Within r2SCAN meta-GGA, SrCu₄Ag₈ [#139] is found to have a ρλ product along the least favorable axis of 13.7 ×10⁻¹⁶ Ω m².
Within r2SCAN meta-GGA, Hf₆VIr₅ [#65] is found to have a DOS(EF) (with SOC) of 0.61 per eV per atom and an atomization energy per atom with SOC of 6.92 eV per atom.